DFT results

We ran r2SCAN+rVV10 on C<sub>14</sub>N<sub>4</sub>Cl<sub>4</sub>F<sub>6</sub> (P-1) and found that its energy above the convex hull is 135 meV/atom, its cohesive energy E<sub>c</sub> is 5.39 eV per atom and its calculated density is 2.16 g/cm^3. When Cu<sub>2</sub>CeKCl<sub>8</sub> (P-1) is calculated with r2SCAN+U, the EFG V<sub>zz</sub> (K) is -1.55 ×10²¹ V/m², the K-site field-gradient asymmetry parameter is 0.26, the K NQCC (absolute value) is 2.26 MHz, the highest nuclear quadrupole resonance frequency of potassium is 1.14 MHz, the EFG V<sub>zz</sub> (Cu) is -8.38 ×10²¹ V/m² and the Cu-site field-gradient asymmetry parameter is 0.20. We ran r2SCAN on YVB4 (Pbam) and found that its shear elastic modulus is 204 GPa, its Young modulus is 464 GPa, its Poisson coefficient is 0.14, its calculated density is 5.07 g/cm^3, its bulk modulus (K) is 213 GPa and its elastic anisotropy index Aᵁ is 0.15. We ran r2SCAN on InZn<sub>2</sub>Pd<sub>9</sub> (P4/mmm) and found that its NN Pd–Pd separation is 2.72 Å, its nearest-neighbour Pd–Zn distance is 2.72 Å and its nearest-neighbour Pd–In distance is 2.79 Å. We ran r2SCAN+U on BiCrO4 (Fddd) and found that its Cr NQCC (absolute value) is 33.3 MHz, its highest nuclear quadrupole resonance frequency of chromium is 17.6 MHz, its EFG V<sub>zz</sub> (O) is -4.34 ×10²¹ V/m², its O-site field-gradient asymmetry parameter is 0.94, its O NQCC (absolute value) is 2.68 MHz and its highest nuclear quadrupole resonance frequency of oxygen is 0.717 MHz. When Ga<sub>7</sub>IrSr<sub>2</sub> (P-4m2) is calculated with r2SCAN, the absorptive part of the interband relative permittivity at 3 eV is 14 and the absorptive part of the interband relative permittivity at 5 eV is 7.3. When CaMg2AsN (P4/mmm) is calculated with r2SCAN, the elastic modulus c<sub>11</sub> is 174 GPa, the elastic modulus c<sub>12</sub> is 60.6 GPa, the elastic modulus c<sub>13</sub> is 26.8 GPa, the elastic modulus c<sub>33</sub> is 169 GPa, the elastic modulus c<sub>44</sub> is 61.5 GPa and the elastic modulus c<sub>66</sub> is 97.6 GPa. We ran r2SCAN on B-type Dy<sub>2</sub>Si<sub>2</sub>O<sub>7</sub> and found that its incompressibility is 141 GPa. We ran r2SCAN on Ti<sub>4</sub>C<sub>2</sub>BiSb (P-6m2) and found that its reflectance dip wavelength is 480 nm and its R at the reflectance dip is 41 %. When Ti<sub>4</sub>GeBi<sub>2</sub> (I4/mcm) is calculated with r2SCAN, the Ge NQCC (absolute value) is 51.3 MHz, the highest nuclear quadrupole resonance frequency of germanium is 8.55 MHz, the EFG V<sub>zz</sub> (Bi) is -11.6 ×10²¹ V/m², the Bi-site field-gradient asymmetry parameter is 0.60, the Bi NQCC (absolute value) is 118 MHz and the highest nuclear quadrupole resonance frequency of bismuth is 19.1 MHz. We ran r2SCAN on Sc2FeAlC (P4/mmm) and found that its mean atomic volume is 15.5 Å3/atom. When TaTi<sub>3</sub>Sc<sub>2</sub>N<sub>6</sub> (C2/m) is calculated with r2SCAN, the Ta NQCC (absolute value) is 244 MHz and the highest nuclear quadrupole resonance frequency of tantalum is 51.4 MHz. When C<sub>10</sub>H<sub>19</sub>NO<sub>6</sub> (P1) is calculated with r2SCAN+rVV10, the energy above the convex hull is 200 meV/atom, the cohesive energy E<sub>c</sub> is 4.39 eV per atom and the calculated density is 1.54 g/cm^3. When Ga<sub>2</sub>Pd<sub>3</sub>La<sub>2</sub> (Cmcm) is calculated with r2SCAN, the absorptive part of the interband relative permittivity at 0.5 eV is 83, the absorptive part of the interband relative permittivity at 0.75 eV is 49, the absorptive part of the interband relative permittivity at 1 eV is 36, the absorptive part of the interband relative permittivity at 1.25 eV is 27, the absorptive part of the interband relative permittivity at 1.5 eV is 22 and the absorptive part of the interband relative permittivity at 2 eV is 15. We ran r2SCAN+U+rVV10 on Fe<sub>2</sub>CaRbBr<sub>8</sub> (P-1) and found that its mean atomic volume is 32.5 Å3/atom. When AgNiMg<sub>4</sub>La<sub>2</sub> (Amm2) is calculated with r2SCAN, the incompressibility is 50 GPa.